compound & space group & system & theory & remark & result \\
\hline
cubic NiAl (nickel monoaluminide) & #221 & Ru randomly substituted for Ni, mean over directions with stationary atoms, defect-to-lattice-site ratio 2.8:100, or 6% of the nickel positions & r2SCAN + Kubo-Greenwood on PBEsol geometries & - & residual resistivity ρ$_{0}$ 15.6 micro-ohm cm; ρ$_{res}$/c (c = defect concentration) 5.5 μΩ cm per % of sites \\
zinc-blende ZnTe & - & (N$_{Te}$ + Al$_{Zn}$) complex, charge 0, C3v symmetry, local vibrational mode: the 2nd highest of 4 found about its light atoms, 2-fold degenerate & r2SCAN & further local modes may be missing & kinetic energy distribution (KED) fraction for the N atom in the defect 0.93; kinetic energy distribution (KED) fraction for the Al atom in the defect 0.02 \\
orthorhombic RhSi (rhodium silicide) & #62 & C$_{i}$, most stable configuration, C chemical potential from CH$_{4}$ (reactant) and H$_{2}$ (product) & RPBE on rescaled r2SCAN geometries & not checked against measurements & solution energy E$_{sol}$ excluding zero-point energy 4.54 eV; solution energy with zero-point vibrational energy (ZPVE) evaluated at the r2SCAN level 4.00 eV \\
underdense amorphous InGaZnO$_{4}$ of density 5.24 g/cm³ & - & Zn atom (bonded to 4 O; 3.09 Å from the defect) at interstitial H (charge +1; as a hydroxyl; nearest metals Zn at 2.5 Å, In at 2.7 Å, Zn at 3.0 Å, Zn at 3.1 Å and Ga at 3.4 Å) & HSE06 on r2SCAN geometries & such values missed their lab check; a learned potential made the glass; includes a lasting rearrangement of the glass & ⁶⁷Zn NMR quadrupolar coupling parameter C_Q 25.5 MHz \\
HfF$_{4}$(100) with a single extra HfF$_{4}$ formula unit & - & reaction Hf(NMe2)* + F* + Ga(NMe2)3(g) → Hf(NMe2)2* + GaF(NMe2)2(g) at the added Hf atom (originally bonded to 6 F), 1.52 nm² supercell & ωB97M-V//r2SCAN+rVV10 & not checked against measurements & reaction energy of ligand uptake 0.37 eV \\
gallium zinc oxide (amorphous, 5 Ga per 1 Zn) & - & O atom (bonded to 2 Ga and 1 Zn; 2.70 Å from the defect) at interstitial H (charge -1; as a hydroxyl; nearest metals Zn at 2.5 Å, Ga at 2.5 Å, Ga at 2.6 Å, Ga at 2.6 Å and Ga at 2.8 Å) & r2SCAN & not checked against measurements; a learned potential made the glass; metals trap two of the electrons; without the cell's charged background, about 0.2 eV higher per unit of positive charge; with the core hole its sign may differ & O 1s XPS binding energy shift (initial-state approximation) referenced to the mean of all O sites in the defect-free film -0.21 eV; defect-induced initial-state shift in the O 1s binding energy of the same atom -0.26 eV \\
reaction Si$_{2}$H$_{6}$* → 2 SiH$_{3}$* on Si-terminated CoSi$_{2}$(111) precovered with 9.9 Cl per nm² & - & supercell area of 1.12 nm² & harmonic transition-state theory on r2SCAN+rVV10//rev-vdW-DF2 & the same calculation in rev-vdW-DF2 missed its lab check on clean surfaces' barriers; the surface itself rearranges; the layer has a lower arrangement that the search missed; the layer rearranges into a higher form than its reference, and a lower one may exist; may include a further rebuilding of the surface; no saddle, and the path may rise further & decadic logarithm of the forward rate coefficient in s⁻¹ at 200 °C -33.4; decadic logarithm of the forward rate coefficient in s⁻¹ at 300 °C -25.3; decadic logarithm of the forward rate coefficient in s⁻¹ at 400 °C -19.5 \\
O vacancy near the interface of amorphous Al$_{2}$O$_{3}$ on single-layer WSe$_{2}$ & - & 3.2 Å into the amorphous Al2O3 from interface 1, total charge +1, reaction: H in the O vacancy → the vacancy + H on a nearby anion & HSE06+D3(BJ) & one path at one site in one model; an end point may not be fully relaxed; may include a change elsewhere in the stack; a higher saddle may be missing; not checked against measurements & E$_{TS}$ − E$_{IS}$ 2.83 eV \\
elementary step Ir(C$_{2}$H$_{5}$)(CO)$_{3}$* + * → Ir(CO)$_{3}$* + C$_{2}$H$_{5}$* on Ir(111) & - & - & harmonic transition-state theory on r2SCAN+rVV10//rev-vdW-DF2 & the same calculation in rev-vdW-DF2 missed its lab check on barriers & log10(k$_{rev}$/s⁻¹) at 300 °C, per site at unit coverages 2.6 \\
gaseous SbMe2(NiPr2) & - & name: (diisopropylamido)dimethylantimony & G0W0@ωB97X-D3(BJ)//ωB97X-D3(BJ) & - & vertical ionization energy from occupied level 1 (counted from the HOMO, degenerate levels as one) 7.7 eV \\
aqueous cleavage of the Si-O bond of Si(OH)3-OAl(OH)3⁻ (a cluster model of a silicate of Al) by HF with H3O⁺ & - & reactants plus 3 explicit H2O, preformed etchant complex conc. 1 M, associative mechanism & r2SCAN-D4/SMD//B3LYP-D4 & this method missed its lab check; the metal has fewer neighbors than in many solids, so may react far more easily than its film; the metal may hold too few waters; forms with a further bridge, which can be much lower, were left out & ΔG‡(25 °C, largest rise from reactants or any earlier minimum) 44.2 kJ mol⁻¹; log10 k (Eyring, per bond, k in s⁻¹, 25 °C, 1 M preassociated etchant) 5.1 \\
Si$_{2}$H$_{6}$* dissociation into SiH$_{3}$SiH$_{2}$* and H* on Si-terminated Mo$_{3}$Si(110) with 5.9 preadsorbed I atoms per nm² & - & supercell area of 1.35 nm² & r2SCAN+rVV10//rev-vdW-DF2 & the same calculation in rev-vdW-DF2 missed its lab check on clean surfaces' barriers; it may split as it lands; getting through the layer probably has a higher barrier & reaction barrier measured from the adsorbed reactant 0.40 eV \\
reaction Hf(CH3)2Cp2* + H* → Hf(CH3)Cp2* + CH4* on Si-terminated HfSi(210) (axes b < c < a) & - & - & RPBE//rev-vdW-DF2 & this method puts whole depositions too far uphill & reaction energy E$_{rxn}$, non-interacting separate adsorbates -0.17 eV \\
polar orthorhombic (Pca21) ZrO$_{2}$ with Ga on 12.5% of the cation sites and compensating vacancies on 3.12% of the O sites & - & film orientation (111), biaxial strain +2%, one Zr$_{28}$Ga$_{4}$O$_{62}$ SQS, switching path: uniform, via Pbcm, oxygen through the cation planes & HSE06 on r2SCAN+rVV10 geometries & the polar phase is strongly distorted; includes an atom's hop to another site & computed energy gap (at the transition state) 5.17 eV \\
pristine Co(0001) & - & surface Co atom (bonded to H and 9 Co, and to C of the adsorbate; level with the adsorbate-free surface's top heavy atom) beside intact adsorbed CoCp2, adsorbed at an areal density of 1.19/nm² & r2SCAN on r2SCAN+rVV10 geometries & partly dissociated, with a bond stretched by over 18%; at best metastable, as a reacted form is lower & ground-state q$_{Bader}$(Co) 0.05 e; Bader charge on core-ionised Co, counting the hole's positive charge -0.05 e; local spin magnetic moment on Co in the ground state 1.77 μB; local spin moment m$_{s}$(Co) with the core hole present 0.48 μB \\
cubic ordered AlSb$_{0.75}$As$_{0.25}$ & #215 & Sn$_{Sb}$, ordered alloy, elemental reference states for all atomic chemical potentials & rev-vdW-DF2 with HSE06 band edges & not checked against measurements & formation energy (E$_{F}$ = E$_{g}$/2) 1.07 eV; energetically most favorable charge state, Fermi level halfway between VBM and CBM -1 e \\
clean Ge(100)-p(2×2) with buckled dimers & - & surface Ge atom (bonded to 3 Ge, and to B of the adsorbate; 0.4 Å below the adsorbate-free surface's top heavy atom) beside intact adsorbed BCl3, adsorbed at an areal density of 0.78/nm² & PBEsol ΔSCF on r2SCAN+rVV10 geometries & its lab check passed, but had no case like this; partly dissociated, with a bond stretched by over 18%; a 3p hole stands in for the 3d one; at best metastable, as a reacted form is lower & binding energy E$_{b}$ of the germanium 3d5/2 level with respect to the vacuum level of the surface without adsorbates (calibrated to one measured line) 33.71 eV; Ge 3d5/2 CLS relative to the substrate component -0.11 eV \\
fourth transition state in the aqueous cleavage of the Ge-N bond of GeF3-NH2 (a cluster model of the oxidised surface of a nitride of Ge) by OH⁻ & - & 3 further explicit waters, etchant at 1 mol/L, associative path; at this point: Ge-N breaks & ωB97M-V/SMD//B3LYP-D4 & - & Wiberg bond index of the Ge–N bond to the leaving group 0.09; IAO net charge q(Ge) of the central atom 1.82 e; IAO charge on the leaving N -0.85 e \\
ZnSe (F-43m) with Al replacing 1.56% of the Zn atoms (3.4×10²⁰ cm⁻³) & - & neutral dopants in a periodic supercell, undoped r2SCAN lattice parameters, without SOC & TASK on r2SCAN geometries & not checked against measurements & number of free electrons per dopant atom 1 \\
gas-phase proton-transfer reaction Al(C$_{2}$H$_{5}$)$_{2}$F + HF → Al(C$_{2}$H$_{5}$)F$_{2}$ + C$_{2}$H$_{6}$ & - & - & ωB97X-D3(BJ) & - & length of the reacting Al–C bond in the first reactant 1.95 Å; Mayer bond order (MBO) of the reactive Al–C bond in the first reactant 1.04; Hirshfeld charge q_Al in reactant 1 0.63 e; length of the hydrogen–fluorine bond that reacts in the second reactant 0.93 Å; Mayer's bond order for the reacting hydrogen-fluorine bond in the second-listed reactant 0.97 \\
gallium zinc oxide (amorphous, 1 Ga per 5 Zn) & - & Ga atom (bonded to 4 O; 2.49 Å from the defect) at an O vacancy (charge +2; the missing O was bonded to 1 Ga and 3 Zn; nearest metals Zn at 1.8 Å, Zn at 2.1 Å, Zn at 2.3 Å, Ga at 2.5 Å and Zn at 3.2 Å) & r2SCAN & such values missed their lab check; a learned potential made the glass & quadrupole interaction constant C_Q of the ⁷¹Ga nucleus 18.1 MHz; η (EFG) 0.54 \\
2×1 dimer-reconstructed diamond(100) surface, one F per dimer atom & - & etch step (*C)2(*CF)CF + F(g) → (*C)(*CF)CF2 + *C• (F• breaking the C-C back bond), 1.01 nm² supercell & transition-state theory on RPBE//r2SCAN+rVV10 & r2SCAN+rVV10 missed its lab check on barriers; semilocal DFT tends to lower or remove radicals' barriers & log10 of the rate per empty site in s⁻¹ for gas-phase reactant at 1 Torr crossing the barrier at 25 °C -52.2; log10 of the rate per empty site in s⁻¹ for gas-phase reactant at 1 Torr crossing the barrier at 250 °C -28.3; log10 of the rate per empty site in s⁻¹ for gas-phase reactant at 1 Torr crossing the barrier at 600 °C -15.5 \\
reactant-complex minimum on the gas-phase potential energy surface for the oxidative addition MoI$_{4}$ + H$_{2}$O → MoH(OH)I$_{4}$ & - & triplet spin state & ωB97X-D3(BJ) & - & d(O–H) for the bond broken by the reaction 0.97 Å; Mayer bond order for the oxygen–hydrogen bond that undergoes cleavage in the reaction 0.94; Mo–O separation for the bond created by the reaction 2.31 Å; bond order (Mayer) of the Mo–O bond formed on going from reactants to products 0.33; Mo–H separation for the bond created by the reaction 2.79 Å; bond order (Mayer) of the Mo–H bond formed on going from reactants to products 0.00 \\
bare Ru(0001) & - & band of the antisymmetric C-H stretch of CH3 bonded to Ru and Si (2 modes per cell) at the reacting site before the step SiMe3* → SiMe2* + Me* (earlier: SiMe3(NMe2) dissociates at its bond to NMe2), 1.0 nm² cell & PBEsol & such values missed their lab check in r2SCAN+rVV10 & intensity-weighted average harmonic wavenumber 3042 cm^-1 \\